Q: What does revTPSS give for a Sn atom occupying a Zr lattice site (Sn_Zr) (3-fold site) in ZrMoCN in #143 (1 in 9)?
A: The density of states within about 0.4 eV of the Fermi level is 0.409 states/eV per atom.